Simulation summary

monoclinic Nd₂Zn₂SbAsO₂ (#10) was studied in HSE (remark: 4f levels left out), where its calculated bandgap equals 1.0 eV.

Within HSEsol, triclinic Bi₃Sb₃F₂₂ (#1) is found to have a calculated bandgap of 5.3 eV.